DFT results

LiLuO2 (Pnma, No. 62) by DFT (PBEsol) => fully quasi-harmonic average linear thermal expansivity at 300 K using the PBEsol functional 10.1 10⁻⁶/K, proportion of the expansion from γ > 0 modes offset by γ < 0 modes at 300 K in PBEsol 0.0 %
Na2TaNbO6 (R3) by DFT (PBEsol) => fully quasi-harmonic average linear thermal expansivity at 300 K using the PBEsol functional 16.7 10⁻⁶/K, proportion of the expansion from γ > 0 modes offset by γ < 0 modes at 300 K in PBEsol 0.0 %
LiRhGe (P4/nmm, No. 129) by PBEsol, fully quasi-harmonic => fully quasi-harmonic average linear thermal expansivity at 300 K using the PBEsol functional 14.4 10⁻⁶/K
U3Zr2Ir15 (P4/mmm, No. 123) by PBEsol, fully quasi-harmonic => fully quasi-harmonic average linear thermal expansivity at 300 K using the PBEsol functional 6.8 10⁻⁶/K
U2MoB6 (Pbam) by DFT (PBEsol) => fully quasi-harmonic average linear thermal expansivity at 300 K using the PBEsol functional 4.8 10⁻⁶/K, PBEsol share of the thermal expansion from γ > 0 modes offset by γ < 0 modes at 300 K 0.0 %
Li3Pd4In4 (Pm, No. 6) by PBEsol, fully quasi-harmonic => fully quasi-harmonic average linear thermal expansivity at 300 K using the PBEsol functional 17.2 10⁻⁶/K
Na2CuAlP2 (Ibam, No. 72) by DFT (PBEsol) => fully quasi-harmonic average linear thermal expansivity at 300 K using the PBEsol functional 24.7 10⁻⁶/K, proportion of the expansion from γ > 0 modes offset by γ < 0 modes at 300 K in PBEsol 0.0 %
NaBeAs (P4/nmm) by DFT (PBEsol) => fully quasi-harmonic average linear thermal expansivity at 300 K using the PBEsol functional 23.3 10⁻⁶/K, proportion of the expansion from γ > 0 modes offset by γ < 0 modes at 300 K in PBEsol 0.0 %
LuCo3B2 (P6/mmm, No. 191) by DFT (PBEsol) => fully quasi-harmonic average linear thermal expansivity at 300 K using the PBEsol functional 7.8 10⁻⁶/K, PBEsol share of the thermal expansion from γ > 0 modes offset by γ < 0 modes at 300 K 1 %
Ra2YTaO6 (Fm-3m, No. 225) by DFT (PBEsol) => fully quasi-harmonic average linear thermal expansivity at 300 K using the PBEsol functional 7.4 10⁻⁶/K, proportion of the expansion from γ > 0 modes offset by γ < 0 modes at 300 K in PBEsol 4 %
K3Ni6Ge2P4 (Cm) by PBEsol, fully quasi-harmonic => fully quasi-harmonic average linear thermal expansivity at 300 K using the PBEsol functional 18.8 10⁻⁶/K
WO2 (P21, No. 4) by PBEsol, fully quasi-harmonic => fully quasi-harmonic average linear thermal expansivity at 300 K using the PBEsol functional 3.5 10⁻⁶/K [expt.: WO2 (P21/c): linear thermal expansion coefficient = 2.6 10⁻⁶/K (293 K)]
La2CdAl3 (R-3m) by DFT (PBEsol) => fully quasi-harmonic average linear thermal expansivity at 300 K using the PBEsol functional 14.7 10⁻⁶/K, proportion of the expansion from γ > 0 modes offset by γ < 0 modes at 300 K in PBEsol 0.0 %
CsTlHfO3 (Cmcm) by PBEsol, fully quasi-harmonic => fully quasi-harmonic average linear thermal expansivity at 300 K using the PBEsol functional 25.5 10⁻⁶/K
Mg4Ni6SiP (R-3m, No. 166) by PBEsol, fully quasi-harmonic => fully quasi-harmonic average linear thermal expansivity at 300 K using the PBEsol functional 13.0 10⁻⁶/K
SrSO4 (P6222, No. 180) by PBEsol, fully quasi-harmonic => fully quasi-harmonic average linear thermal expansivity at 300 K using the PBEsol functional 8.8 10⁻⁶/K
LuYH3 (Fd-3m, No. 227) by PBEsol, fully quasi-harmonic => fully quasi-harmonic average linear thermal expansivity at 300 K using the PBEsol functional 7.3 10⁻⁶/K
KLi2NbO4 (Ama2) by PBEsol, fully quasi-harmonic => fully quasi-harmonic average linear thermal expansivity at 300 K using the PBEsol functional 29.4 10⁻⁶/K
LaPd2Al3 (C2/m, No. 12) by DFT (PBEsol) => fully quasi-harmonic average linear thermal expansivity at 300 K using the PBEsol functional 12.2 10⁻⁶/K, PBEsol share of the thermal expansion from γ > 0 modes offset by γ < 0 modes at 300 K 0.0 %
Sc2Al (P63/mmc, No. 194) by DFT (PBEsol) => fully quasi-harmonic average linear thermal expansivity at 300 K using the PBEsol functional 11.4 10⁻⁶/K, PBEsol share of the thermal expansion from γ > 0 modes offset by γ < 0 modes at 300 K 0.0 %
RhNbO4 (Imma) by PBEsol, fully quasi-harmonic => fully quasi-harmonic average linear thermal expansivity at 300 K using the PBEsol functional 2.9 10⁻⁶/K
LiLaB2O5 (C2221) by PBEsol, fully quasi-harmonic => fully quasi-harmonic average linear thermal expansivity at 300 K using the PBEsol functional 14.3 10⁻⁶/K
scheelite-type BaWO4 by DFT (PBEsol) => fully quasi-harmonic average linear thermal expansivity at 300 K using the PBEsol functional 13.2 10⁻⁶/K, PBEsol share of the thermal expansion from γ > 0 modes offset by γ < 0 modes at 300 K 2 % [expt.: linear thermal expansion coefficient = 18.35 10⁻⁶/K (scheelite, along c, 303 K, X-ray powder diffraction)]
CaB2O4 (C2/c, No. 15) by PBEsol, fully quasi-harmonic => fully quasi-harmonic average linear thermal expansivity at 300 K using the PBEsol functional 11.9 10⁻⁶/K